Calculated properties

At the HSE06 level, an As-for-In substitution (As$_\text{In}$) in zinc-blende InP [F-43m, #216] (charge +1, spin 1/2, about Td symmetry, nucleus: In with 4 P at 2.56 Å, 4.97 Å from the atom with the most spin, mean of 12 alike) (remark: the isotropic part lacks core polarization) shows a principal ¹¹⁵In hyperfine value (smallest in size) of -3.76 MHz, a principal ¹¹⁵In hyperfine value (middle in size) of -3.83 MHz and a principal ¹¹⁵In hyperfine value (largest in size) of -4.17 MHz.